According to GGA-PBEsol, the band of the torsion of NH2 bonded to Mo (one mode per cell) at the reacting site after the step O-MoCl4* + NH3 → O-MoCl3(NH2)* + HCl (earlier: MoCl5 binds at O-H and loses Cl as HCl) on OH-terminated α-cristobalite SiO<sub>2</sub>(101) with 4.9 single Si-OH groups per nm² (1.6 nm² supercell) (remark: not checked against measurements; the product may have lower forms) has an I<sub>IR</sub> per cell (E ⊥ surface) of 0.0 km/mol.

At the HSE06 ΔSCF on r2SCAN+rVV10 geometries level, a Hf atom (in C6H18HfN3; bonded to 3 N, and to 2 O of the surface) of the adsorbed product of the step O-H* + Hf(NMe2)4 → O-Hf(NMe2)3* + HNMe2 on amorphous HfO<sub>2</sub> with 6.7 OH groups/nm² (coverage = 0.84/nm2) (remark: not checked against measurements; one small patch, and a learned potential made the glass; the product may have lower forms; less sure for a transition metal in a compound) shows a Hf 4f7/2 binding energy shift relative to Hf bonded to 4 N in gas-phase Hf(NMe2)4 of -0.21 eV.

According to ωB97X-D3(BJ), gaseous SbOF2 (name: difluorooxoantimony) has a zero point energy (ZPE) of 0.156 eV.

According to HISS, a dangling bond of N3≡Si• type near the Si<sub>3</sub>N<sub>4</sub> interface with both polar faces of GaN (5.1 Å into the amorphous Si3N4 from interface 2, the N face, (000-1), of GaN against Si3N4, total charge 0, reaction: among the atoms of Si-H + NH3, a step that breaks Si-H, Si-H and N-H and forms Si-H, Si-H and H-N) (remark: one path at one site in one model; a more direct path may be much lower; not checked against measurements) has a forward energy barrier of 1.81 eV and a reverse barrier of 1.81 eV.

At the r2SCAN on r2SCAN+rVV10 geometries level, a surface Si atom (bonded to 3 N, and to C of the adsorbate; 0.2 Å below the adsorbate-free surface's top heavy atom) beside intact adsorbed InMe3 on bare β-Si3N4(0001) (coverage 0.67 per nm²) (remark: the surface is metastable, as it has a lower form; partly dissociated, with a bond stretched by over 18%; at best metastable, as a reacted form is lower) shows a Bader effective charge of silicon in the ground state of 2.99 e and a Bader charge on Si in the core-hole state, including the charge of the hole of 2.71 e.

At the LAK on r2SCAN geometries level, a Zn atom (neighbours O at 1.85, 1.96 and 2.06 Å; nearest metal Zn at 2.57 Å; 1.89 Å from the defect) with the most spin in its sphere at an O vacancy (charge +1; the missing O was bonded to 1 In, 1 Ga and 2 Zn; nearest metals Zn at 1.9 Å, Zn at 1.9 Å, Ga at 2.0 Å, In at 2.4 Å and In at 3.3 Å) in amorphous phase of In-Ga-Zn-O with 2:3:1 cation stoichiometry (remark: a learned potential made the glass; the structure isn't a minimum in HSE06; this form is never the stable one in HSE06) shows a local s spin magnetization inside the PAW sphere of 0.062 electrons, a n<sub>p</sub>↑ − n<sub>p</sub>↓ within the atomic PAW sphere of 0.068 electrons and a spin-up minus spin-down d occupation in the atom's PAW sphere of 0.004 electrons.

According to ωB97X-D3(BJ), the gas-phase addition Ta((CH3)3CN)(N(CH3)2)3 + BH3 → TaH(BH2NC(CH3)3)(N(CH3)2)3 has a Hirshfeld charge on Ta in the product of 0.62 e and a Hirshfeld charge on B in the product of 0.10 e.

At the r2SCAN+rVV10//rev-vdW-DF2 level, Al(CH<sub>3</sub>)Cl<sub>2</sub>(ads) on CoAl(110) with Al/Co termination (remark: the same calculation in rev-vdW-DF2 missed its lab check on binding energies; some starts fell apart, so it may be short-lived; the slab's lower magnetic state isn't used) shows an adsorption free energy in the harmonic approximation at 200 °C and 10 Pa of -0.60 eV, an adsorption free energy in the harmonic approximation at 300 °C and 10 Pa of -0.35 eV and an adsorption free energy in the harmonic approximation at 400 °C and 10 Pa of -0.09 eV.

According to rev-vdW-DF2, cyclo[CCCH<sub>2</sub>CH<sub>2</sub>CCHCH<sub>2</sub>CH](ads) + O(ads) → cyclo[CCCH<sub>2</sub>CHCCHCH<sub>2</sub>CH](ads) + OH(ads) on Ir(111) (remark: this method missed its lab check; the barrier may be too low, as DFT didn't follow the whole path) has an activation energy relative to the separately adsorbed reactants of 1.50 eV.

At the a collision-limit estimate on CCSD(T)//PBE0-D3(BJ) level, the gas-phase reaction IrF → Ir + F (remark: not checked against measurements; spin-orbit coupling is treated only roughly; the program warned about an electronic state) shows a common logarithm of an upper bound on the high-pressure-limit rate constant in s⁻¹ at 200 °C of -19.7, a common logarithm of an upper bound on the high-pressure-limit rate constant in s⁻¹ at 300 °C of -13.6 and a common logarithm of an upper bound on the high-pressure-limit rate constant in s⁻¹ at 400 °C of -9.2.

According to r²SCAN, a Cl interstitial defect (Cl<sub>i</sub>) in Al-Lu compound Al<sub>3</sub>Lu (Pm-3m) (remark: a host atom left its site as it relaxed) has a defect relaxation volume (216-site supercell) of 32.6 Å³ and a distance from the point-defect atom to the closest aluminum atom of 2.76 angstrom.

According to r²SCAN, a Zn atom (bonded to 4 O; 2.54 Å from the defect) at interstitial H (charge +1; as a hydroxyl; nearest metals Zn at 2.5 Å, In at 2.7 Å, Ga at 2.8 Å, Ga at 3.0 Å and In at 3.1 Å) in amorphous phase of In-Ga-Zn-O with 3:1:2 cation stoichiometry (remark: not checked against measurements; a learned potential made the glass; the structure isn't a minimum in HSE06; without the cell's charged background, about 0.2 eV higher per unit of positive charge; with the core hole its sign may differ) has an initial-state Zn 1s core-level binding energy shift relative to the Zn average in the defect-free film of 0.46 eV and an initial-state Zn 1s core-level shift (CLS) from the same atom's binding energy in the pristine structure of 0.35 eV.

At the r2SCAN+rVV10 level, cubic rocksalt (B1) AlN with zinc and silicon substituting 25% and 25% of the cations, respectively (cell and ions relaxed to zero stress, single Al<sub>24</sub>Zn<sub>12</sub>Si<sub>12</sub>N<sub>48</sub> SQS cell) (remark: this method missed its lab check) shows a ΔE relative to wurtzite of 568.3 meV per formula unit.

At the HSE06 on r2SCAN geometries level, an In atom (bonded to 4 O; to 5 O without the defect; 2.42 Å from the defect) at an O vacancy (charge 0; the missing O was bonded to 3 In and 1 Ga; nearest metals Ga at 1.6 Å, In at 1.9 Å, In at 2.4 Å, In at 2.4 Å and Ga at 3.5 Å) in amorphous phase of In-Ga-Zn-O with 2:1:2 cation stoichiometry (remark: such values missed their lab check, which had only other elements; a learned potential made the glass) shows a C_Q(¹¹⁵In) of -254 MHz.

According to HSE06, Li on Al's site next to O on N's site in wurtzite AlN (P63mc) (in its lowest form at each charge) (remark: the spin is unsure; not checked against measurements) has a relaxation volume (charge state +1, electron reservoir at the VBM) of 2.8 Å³, a ΔV<sub>rel</sub> (q = +1, E<sub>F</sub> = E<sub>C</sub>) of 9.8 Å³, a biaxial strain coefficient of the formation energy ((001) plane, tensile strain positive) in charge state +1, Fermi energy at the valence-band maximum of 16 meV/%, a dE_f/dε for uniaxial stress ∥ [100] (ε > 0 in tension, q = +1, E<sub>F</sub> = E<sub>VBM</sub>, min. over orientations) of -8 meV/% and a formation energy change per unit tensile strain under [100] uniaxial stress, highest value over orientations, q = +1, E<sub>F</sub> at the valence band maximum of 33 meV/%.

At the optB88-vdW//r2SCAN+rVV10 level, the reaction [C6H5N]H* + Hf(NMe2)4 → [C6H5N]Hf(NMe2)3* + HNMe2 (Hf(NMe2)4 = tetrakis(dimethylamido)hafnium) at a full inhibitor layer of aniline (bound by aniline → C6H6N* + ½ H2; 2.6 per nm²) on clean (110) facet of Mo (1.54 nm² surface unit cell) (remark: not checked against measurements) shows an apparent barrier (transition state vs. separated reactants) of 0.55 eV, an energy barrier with respect to the adsorbed state of 1.58 eV, an energy of the adsorbed products relative to the separated reactants of -0.67 eV and an energy of the separated products relative to the separated reactants of -0.36 eV.

At the r2SCAN+rVV10 with HSE06 band edges level, substitutional Gd on the Mo site (GdMo) in 2H-moly disulfide (remark: not converged with the cell's size; the carriers may be the host's own; such peaks were too low in GaN; this method missed its lab check on levels) shows a peak emission energy E<sub>em</sub> for electron capture at charge 0 (if radiative) of 1.27 eV.

According to r2SCAN on r2SCAN+rVV10 geometries, Nb in place of Hf at the 180° domain wall on (010) in polar orthorhombic (Pca21) HfO2 (with the tetragonal pattern reversed and the polar layers in register, which is locally Pbca, charge +1, defect at (0, 0, 0) of the non-polar parent's cell, one defect per 53 Å² of wall, wall moving with oxygen crossing the cation plane) (remark: not checked against measurements) has a domain-wall propagation barrier in the absence of the defect, at equal wall area of 0.856 eV.

At the PBEsol on HSE06 geometries level, Fe on In's site in bixbyite In2O3 (Ia-3) (charge +2, spin 3/2, on the In site with 6 O at a mean 2.18 Å, about S6 symmetry, nucleus: In with 6 O at 2.10 to 2.33 Å, 3.33 Å from the atom with the most spin, mean of 6 alike) shows an integrated spin magnetization in the atom's Voronoi volume of 0.007 electrons.

At the r²SCAN level, an N dangling bond (backed by two Si) near the interface of SiO2 on Si3N4 (model 2) (at a depth of 5.1 Å in amorphous Si<sub>3</sub>N<sub>4</sub> from interface 1) (remark: one site in one model; shallow levels aren't counted) shows an energetically favored charge state with the Fermi level at the top of the valence band of amorphous Si<sub>3</sub>N<sub>4</sub> of 0.00 e and a q(E<sub>F</sub> = E<sub>CBM</sub>), a-Si<sub>3</sub>N<sub>4</sub> of -1 e.

At the B3LYP-D4/C-PCM level, the first intermediate in the aqueous cleavage of the Si-H bond of SiH2(SiH3)-H (a cluster model of silicon) by OH⁻ (3 further explicit waters, etchant at 1 mol/L, associative path; at this point: adduct) shows a Si–H(leaving group) distance of 1.498 angstrom, a new Si–O bond length of 1.915 angstrom and a ∠(new bond, bond to LG) of 85 °.

According to CCSD(T)//ωB97X-D3(BJ), the gas-phase dissociative ionization e⁻ + Et2S → CH3CH2S + C2H5⁺ + 2 e⁻ (parent molecule: diethyl sulfide) (remark: not checked against measurements) has a 0 K thermochemical threshold energy of 11.14 eV.

At the RPBE//rev-vdW-DF2 level, CH<sub>3</sub>C(O)CHC(CH)O* → CH<sub>3</sub>C(O)CHC(C)O* + H* on the Si-terminated CoSi<sub>2</sub>(111) surface (remark: the surface itself rearranges) shows an activation barrier relative to the adsorbed reactant of 0.87 eV.

At the RPBE on rescaled rev-vdW-DF2 geometries level, Pt in place of one Mo atom 1.1 Å below the Si-terminated tetragonal MoSi2(112) surface (remark: the same calculation in rev-vdW-DF2 missed its lab check on pure metals) shows an energy to replace one molybdenum atom with platinum using the elemental solids as reservoirs of 0.37 eV and a segregation energy relative to the equivalent site 5.0 Å below the surface (negative if this site is favored) of -0.95 eV.